Calculated properties

magnesia (Fm-3m), H–B defect pair (H_i–B_Mg), charge +1, spin 1/2, about Cs symmetry, nucleus: Mg with 6 O at 2.07 to 2.12 Å, 4.69 Å from the atom with the most spin; r²SCAN on HSE06 geometries (remark: this charge is never the stable one); ²⁵Mg quadrupolar coupling constant C_Q: 2.93 MHz; net unpaired spin inside the atomic Voronoi polyhedron: 0.014 electrons